Computed values

Calculations on CoRh2Se3S (R-3m) with HSE06 (remark: doubtful: it includes the strain energy of another functional's geometry) yield a formation energy referenced to the Fd-3m phases of CoRh2S4 and CoRh2Se4 of 6.359 meV per atom.